Computed values

DD-PBE0 on HSE06 geometries predicts that a N–vacancy defect pair (N<sub>O</sub>–V<sub>O</sub>) in monoclinic ZnGaInO<sub>4</sub> in P2/m, #10 (Ga and Zn ordered in rows, charge 0, spin 1/2, on the O site with 2 Ga and 2 Zn at a mean 1.99 Å and the O site with 2 Ga and 2 Zn at a mean 2.03 Å, about C1 symmetry, nucleus: In with 6 O at 2.16 to 2.24 Å, 4.85 Å from the atom with the most spin) (remark: this charge is never the stable one; the isotropic part lacks core polarization) has an A<sub>iso</sub>(¹¹⁵In) of 40.6 MHz and an axial hyperfine parameter b for indium-115 (with A∥ = a + 2b) of 0.51 MHz.
HSE06+rVV10 on r2SCAN+rVV10 geometries gives one Ga atom on free-standing graphene with a 21.8° tilt boundary of pentagons and heptagons (remark: the same calculation in r2SCAN+rVV10 missed its lab check) a depth of the deepest binding site below the free-atom energy (positive if bound) of 1.74 eV, a ΔE<sub>TS</sub> for atom permeation, referenced to the gas-phase atom of 5.83 eV, a lowest-energy-site energy with respect to an adatom on the pristine monolayer of -0.75 eV and a transition-state energy for passing through the sheet, relative to an adatom on the pristine sheet of 6.83 eV.
LAK ΔSCF on r2SCAN geometries predicts that the nearest metal to an H on metal at an O vacancy holding two H (charge +2) in a-In<sub>2</sub>O<sub>3</sub> (remark: not checked against measurements; a learned potential made the glass) has an In 3d XPS BE shift variability between sites where the probed atom is In (1 SD, n = 4) of 0.17 eV.
PBEsol ΔSCF on r2SCAN+rVV10 geometries predicts that a Cl atom (bonded to Sn of the surface) of the adsorbed product of the step HfCl4 → HfCl3* + Cl* on pristine (110) facet of rutile-type SnO<sub>2</sub> (surface coverage 0.78 nm⁻²) (remark: not checked against measurements; the product may have lower forms) has a Cl 2p3/2 core-level shift (CLS) from the line of Cl bound to Hf in gas-phase HfCl<sub>4</sub> of -2.05 eV.
a collision-limit estimate on r2SCAN-D4//PBE0-D3(BJ) predicts that the gas-phase reaction Ga(triaz) → Ga + triaz (triaz: 1,3-diisopropyltriazenido) (remark: not checked against measurements) has a log10 of the upper limit to the high-pressure-limit rate constant (s⁻¹) at 200 °C of -17.6, a log10 of the upper limit to the high-pressure-limit rate constant (s⁻¹) at 300 °C of -11.6 and a log10 of the upper limit to the high-pressure-limit rate constant (s⁻¹) at 400 °C of -7.3.
r2SCAN with HSE06 band edges gives interstitial Li (Li<sub>i</sub>) in monoclinic HfO<sub>2</sub> in P2<sub>1</sub>/c, #14 (Δμ<sub>i</sub> = 0 for all elements, relative to the elemental phases) (remark: a lower state may be missing; not checked against measurements) an E<sub>form</sub> (E<sub>F</sub> at midgap) of -0.93 eV and an equilibrium charge state for a mid-gap Fermi level of 1 e.
r2SCAN predicts that an O atom (bonded to 3 In; to 3 In and 1 Ga without the defect; 3.09 Å from the defect) at an O vacancy holding one H (charge +1; as H on metal; the missing O was bonded to 2 In, 1 Ga and 1 Zn; nearest metals In at 2.0 Å, In at 2.2 Å, Ga at 2.3 Å, Zn at 2.9 Å and Ga at 3.3 Å) in amorphous In-Ga-Zn oxide (In:Ga:Zn = 3:1:2) (remark: not checked against measurements; a learned potential made the glass; without the cell's charged background, about 0.2 eV higher per unit of positive charge; with the core hole its sign may differ) has a ΔE<sub>B</sub>(O 1s, initial state) with respect to the pristine-film O average of -0.98 eV and an initial-state oxygen 1s core-electron binding energy minus that of the same atom without the defect of -0.78 eV.
B2GP-PLYP-D3(BJ)//ωB97X-D3(BJ) gives gaseous Cl2 (name: chlorine) (remark: not checked against measurements) an electron affinity (vertical) of 0.73 eV and an anion vertical detachment energy of 4.29 eV.
transition-state theory on HSE06-D3(BJ)//r2SCAN+rVV10 gives B2H6 adsorbed on NH<sub>2</sub>/OH/NH-terminated amorphous Si<sub>2</sub>N<sub>2</sub>O (1.7, 3.4 and 3.4 groups/nm², respectively) (supercell area 1.18 nm², p<sub>gas</sub> = 10 Pa) (remark: not checked against measurements; one patch of a glass that a learned potential made; the slab has a lower form) a log10 of the equilibrium site occupancy (fraction of sites) by the intact molecule at 250 °C, neglecting reactions of -7.3.
PBE0-D3(BJ)/SMD//B3LYP-D4 with no outer waters and a literature proton hydration energy gives the proton-assisted ligand exchange of aqueous [SnCl(OH)<sub>3</sub>(H<sub>2</sub>O)<sub>2</sub>] with Cl⁻ ([SnCl(OH)<sub>3</sub>(H<sub>2</sub>O)<sub>2</sub>] + Cl⁻ + H⁺ ⇌ [SnCl<sub>2</sub>(OH)<sub>2</sub>(H<sub>2</sub>O)<sub>2</sub>] + H<sub>2</sub>O) (remark: not checked against measurements, and ωB97M-V/SMD's mean absolute error on binding constants is 8.1 log units) a log10 equilibrium constant (25 °C) of 10.6.
r2SCAN+rVV10//rev-vdW-DF2 gives Mo(PF<sub>3</sub>)<sub>6</sub> adsorbed on Mo(110) with an O precoverage of 6.8 nm⁻² (1.75 nm² surface supercell) (remark: the same calculation in rev-vdW-DF2 missed its lab check on clean surfaces) an adsorption energy E<sub>ads</sub> (negative = bound) of -0.87 eV and a coverage-induced change in adsorption energy from the clean surface (positive if weaker) of -0.21 eV.
rev-vdW-DF2//r2SCAN+rVV10 gives PCl3 adsorbed on Si(111), with one H on each top Si atom (coverage 0.87 per nm², intact) (remark: not checked against measurements) an adsorption energy (negative if bound) of -0.33 eV.
HSE06 on r2SCAN+rVV10 geometries gives non-polar orthorhombic HfO<sub>2</sub> (space group Pbcn) doped with 6.25 cat.% Ba and charge-balanced by oxygen vacancies on 3.12% of oxygen sites (zero pressure, one Hf<sub>30</sub>Ba<sub>2</sub>O<sub>62</sub> SQS) (remark: not checked against measurements) a computed energy band gap (counting any defect levels) of 5.85 eV.
r2SCAN gives CsCl-type RhAl(110) with one F adatom per surface cell (surface unit cell of area 100 Å²) a d_Al-F (mean, added atom–substrate bonds) of 1.71 Å.
PBE0-D3(BJ) on r2SCAN+rVV10 geometries predicts that one Ar atom in hydrogenated amorphous silicon carbonitride (SiCN:H) with 21% H (modelled as Si46N32C26H28) (at one cell's lowest site, centred 2.54 Å from the nearest atom of the undisturbed glass, closest contact Ar to H 2.57 Å) (remark: not checked against measurements; the glass is a bond-switching model) has a solution energy E<sub>sol</sub> (gas-phase reference, negative = bound) of -0.27 eV.
one-shot HSE06 on r2SCAN+rVV10 orbitals and geometries predicts that I41/amd TiO<sub>2</sub> (anatase) as a freestanding (100) slab 8 cation layers thick ((2×1) surface cell of 72 Å², 4 H<sub>2</sub>O adsorbed per side) (remark: not checked against measurements; sensitive to the arrangement of H; one-shot gaps come out too wide in this compound; the k-mesh can miss a band edge) has an electron affinity averaged over both surfaces of 3.08 eV and a computed energy band gap (counting any surface states) of 4.34 eV.
r2SCAN+rVV10 gives the band of the bend of OH bonded to three Zn (the higher in wavenumber of 2 such; 4 modes per cell) at the reacting site before the step O-H* + MoO2Cl2 → O-MoO2Cl* + HCl on hydroxylated wurtzite ZnO(0001), with 5.6 bridging OH per nm² (1.1 nm² cell) (remark: not checked against measurements; the slab has an unscreened polarization field) an absolute IR intensity A per cell (E-field perpendicular to the surface) of 3.3 km/mol.
r2SCAN+rVV10 predicts that a single Al adatom on bare GaN(10-10) (unreacted with the surface) (remark: this method missed its lab check) has an energy released on adsorbing a free atom from vacuum (positive if exothermic) of 3.09 eV.
RPBE//rev-vdW-DF2 gives TiF<sub>3</sub> on the Si-terminated C49-TiSi<sub>2</sub>(021) surface (a < c < b) (remark: the same calculation in rev-vdW-DF2 missed its lab check on binding energies; the surface itself rearranges) a ΔG<sub>ads</sub> (harmonic approximation, 200 °C, 10 Pa) of 0.19 eV, a ΔG<sub>ads</sub> (harmonic approximation, 300 °C, 10 Pa) of 0.47 eV and a ΔG<sub>ads</sub> (harmonic approximation, 400 °C, 10 Pa) of 0.75 eV.
HSE06-D3(BJ)//r2SCAN+rVV10 gives H2 adsorbed on amorphous Si3N4 with 4.3 NH2 and 4.3 NH per nm², carrying the product of Mo(CO)6 → Mo(CO)5* + CO (1.16 nm² surface unit cell) (remark: not checked against measurements; one patch of a glass that a learned potential made; the slab has a lower form) a molecular E<sub>ads</sub>, negative for exothermic adsorption of -0.12 eV.
ωB97M-V/SMD//B3LYP-D4 predicts that the Si–N scission reaction between F⁻ and a water-solvated silicon nitride cluster (Si(OH)F<sub>2</sub>-NHSiH<sub>3</sub>) (microsolvated by 3 extra waters, 1 mol/L etchant, associative route) (remark: this method missed its lab check) has a G<sub>rel</sub> of the 3rd intermediate (adduct, T = 25 °C, zero at isolated reactants) of -11.8 kJ/mol, a ΔG‡ of TS4 (Si–N bond scission) measured from the separated reactants at 25 °C of -0.3 kJ/mol and a ΔG<sub>PC</sub> relative to isolated reactants (T = 25 °C) of -33.3 kJ/mol.
PBE0-D3(BJ)//ωB97X-D3(BJ) gives the gas-phase dissociative ionization e⁻ + Si(OMe)(OEt) → Si(OEt)⁺ + OCH3 + 2 e⁻ (remark: not checked against measurements) a thermochemical threshold at 0 K of 10.74 eV.
r2SCAN on r2SCAN+rVV10 geometries predicts that a surface Ge atom (bonded to H and 3 Ge; 1.6 Å below the surface's top heavy atom; one of 4 alike) of OH- and H-passivated Ge(100)-2×1 (one of each per dimer, OH lining one side of the row and H the other) has an atoms-in-molecules (AIM) charge on Ge in the ground state of 0.29 e and a Bader charge of Ge with the core hole (hole charge included) of -0.01 e.
ωB97X-D3(BJ) predicts that gaseous SiCl2I2⁺ (doublet, cation of: dichlorodiiodosilane) has a vibrational zero-point energy of 0.162 eV, a lowest harmonic vibrational frequency of 86 cm⁻¹ and a highest harmonic frequency ω<sub>max</sub> of 702 cm⁻¹.
scalar-relativistic PBE0 gives an isolated system of one neutral germanium atom and one neutral arsenic atom (collision: head-on, energy: CM frame, electronic state: lowest found) (remark: not checked against measurements) a minimum approach distance at an energy of 1 eV of 1.700 Å, a minimum approach distance at an energy of 3 eV of 1.631 Å, a minimum approach distance at an energy of 10 eV of 1.481 Å, a minimum approach distance at an energy of 30 eV of 1.276 Å, a minimum approach distance at an energy of 100 eV of 1.018 Å and a minimum approach distance at an energy of 300 eV of 0.803 Å.
HSE06 on r2SCAN geometries predicts that an O atom (bonded to 3 Ga; 2.86 Å from the defect) at interstitial H (charge -1; as a hydroxyl; nearest metals Zn at 2.5 Å, Ga at 2.6 Å, In at 2.8 Å, In at 2.9 Å and In at 3.0 Å) in a-InGaZnO (In:Ga:Zn = 2:3:1) (remark: such values missed their lab check; a learned potential made the glass; metals trap two of the electrons, and in HSE06 such forms are almost never as stable as charge +1; includes a lasting rearrangement of the glass) has a ¹⁷O quadrupole coupling constant (C_Q) of 5.55 MHz.
r2SCAN with semicore states predicts that an O atom (bonded to 3 Ga at 1.87 to 1.90 Å) in a-InGaZnO (In:Ga:Zn = 2:2:1) (quenched sample no. 2, free of defects) (remark: such values missed their lab check; a learned potential made the glass) has a ¹⁷O quadrupole coupling constant (C_Q) of 5.80 MHz.
PBEsol gives randomly placed Al vacancies in CuAl in C2/m (6.0 per 100 lattice sites, or 12% of the Al sites) a minimum Al–Al nearest-neighbor distance of 2.66 Å, a shortest Al–Cu distance of 2.33 Å and a minimum Cu–Cu nearest-neighbor distance of 2.43 Å.
LAK on r2SCAN geometries gives an O atom (bonded to 1 In and 3 Zn; 2.67 Å from the defect) at interstitial H (charge -1; as H on metal; nearest metals Zn at 1.6 Å, Zn at 1.9 Å, In at 2.9 Å, Zn at 3.0 Å and Zn at 3.0 Å) in amorphous In-Zn-O with In:Zn = 1:3 (remark: such values missed their lab check; a learned potential made the glass; usually not the lowest form at this charge) a ¹⁷O quadrupole coupling constant (C_Q) of -2.47 MHz.
r2SCAN+rVV10//rev-vdW-DF2 gives the decomposition step of surface-bound cyclic C(CHC)CCHCHCH to cyclic C(CHC)CCCHCH plus adsorbed H on Ru(0001) (remark: not checked against measurements) a ΔE of reaction with adsorbates at infinite separation of -0.11 eV.
rev-vdW-DF2 gives the bond scission of adsorbed Al(C<sub>2</sub>H<sub>5</sub>)F<sub>2</sub> that gives AlF<sub>2</sub>* and C<sub>2</sub>H<sub>5</sub>* on the Al-terminated (110) surface of Al<sub>3</sub>Ta (remark: this method puts whole depositions too far uphill) a ΔE of reaction with adsorbates at infinite separation of 0.80 eV.
rev-vdW-DF2//r2SCAN+rVV10 gives the reaction HfCl4 → HfCl3* + Cl* at a full inhibitor layer of aniline (bound by aniline → C6H6N* + ½ H2; 4.3 per nm²), less one molecule per cell, on clean NiAl(110) surface (0.92 nm² surface unit cell) (remark: not checked against measurements; the top may be a constrained point on the way into the layer) an E<sub>TS</sub> relative to the separated reactants of 0.14 eV and a change in transition-state energy on inhibition, inhibited minus uninhibited, most favourable site on each surface of 1.09 eV.